Q: What does r2SCAN give for an In dangling-bond defect (two In–P back bonds, one In–O) in the interfacial region of Al₂O₃ on In-terminated InP(001) (0.4 Å into the InP from interface 2, the lower cation-terminated (001) face of InP against Al2O3, total charge +1, reaction: In-H + H in a bond of the channel → bare In + H2) (remark: one path at one site in one model; the bonds that change differ from those named; not checked against measurements)?
A: The relative TS energy (reference: neutral dangling bond alone + H₂ gas + hole at E_v of InP) is 0.20 eV and the E_FS relative to isolated DB⁰ + H₂(g) + h⁺ at the InP VBM is -1.19 eV.